First-principles data

Formula, Symmetry, Functional, Electron effective mass [m_e]
In2AlP2Sb, I-4m2, revTPSS, 0.07